Computed values

We ran hybrid DFT (HSE06) on Cu at an interstitial site in alpha-quartz SiO2 [P3221] (charge 0, spin 1/2, about C2 symmetry, nucleus: Cu with 2 O at 2.15 to 2.16 Å and 1 Si at 2.33 Å, part of the defect and with the most spin) (remark: transition-metal guests' couplings missed their lab check; this charge is never the stable one; much of the isotropic part may be the PAW potential's error; the orbital term is left out, and may be large) and found that its A_iso(⁶³Cu) is 3844 MHz.
We ran LAK on r2SCAN geometries on an O atom (bonded to 1 In and 2 Zn at 1.85 to 2.08 Å) in amorphous InGaZnO4 of low density (4.75 g/cm³) (defect-free, quenched sample 2) (remark: such values missed their lab check; a learned potential made the glass) and found that its nuclear quadrupole coupling constant C_Q of ¹⁷O is 5.24 MHz.
We ran one-shot HSE06 on r2SCAN+rVV10 orbitals and geometries on an unsupported (011) nanosheet comprising 8 cationic layers of m-HfO2 (P21/c) (with 3 NH3 taken up on each face per 37 Å² cell) (remark: this method missed its lab check; sensitive to the arrangement of H; the k-mesh can miss a band edge) and found that its bulk-referenced ionization potential on the side with the higher vacuum level is 5.16 eV and its ionisation energy from the bulk band edge (face with the lower vacuum level) is 5.05 eV.
We ran rev-vdW-DF2 on a 3-layer stack of BN in Ab Ba Ab stacking (sites lettered from the bottom, anions in capitals) (remark: not checked against measurements) and found that its computed energy band gap is 4.3 eV.
We ran HSE06 ΔSCF on r2SCAN+rVV10 geometries on a Xe atom (no bond to the surface) of reacted XeF2 (split into Xe (with no bond to the surface) and 2 × F (on Si)) on dimerized Si(100) (2×1) with a monolayer of Cl, one on each dimer atom (coverage 0.85 per nm²) (remark: not checked against measurements; other products may be lower) and found that its E_B(Xe 3d5/2) − E_B(Xe 3d5/2 of Xe bonded to 2 F in gas-phase XeF2) is -4.35 eV.
When near-interface W_Hf in an a-HfO2/a-InGa3Zn2O8 stack (0.6 Å into the amorphous HfO2 from interface 2, at a site bonded to 6 O) is calculated with DFT (r2SCAN) (remark: one site in one model; one charge is only metastable; the same calculation in HSE06 missed its lab check), the (+2/+1) charge transition level above the a-InGa3Zn2O8 VBM is 2.03 eV.
We ran PBE0-D3(BJ) on the gas-phase reaction Ru(iPr-fmd)3 → Ru(iPr-fmd)2 + iPr-fmd (iPr-fmd: N,N'-diisopropylformamidinato) (remark: not checked against measurements) and found that its bond dissociation energy at 298 K (as an enthalpy) is 271.2 kJ/mol and its reaction entropy at 298 K and 1 bar is 245 J/(mol K).
We ran DFT (PBEsol) on BaTiO3 [P4mm] (tetragonal perovskite structure, in tension along [100], other stresses relaxed) (remark: in r2SCAN the structure is unstable, or nearly so, even before it's strained) and found that its true stress at 30% elongation is 21.2 GPa.